First-principles data

formula & symmetry & system & method & remark & result \\
\hline
Au4Al & I4/m & (110) surface, 10.2 Å film & SCAN+rVV10 & doubtful: it includes the strain energy of another functional's geometry & surface energy σ 0.93 J/m2 \\
K₂ZrTaO₆ & Fm-3m, #225 & Nb_Zr center, 1 in 4 & HSE06 & - & substitution energy -1.05 eV \\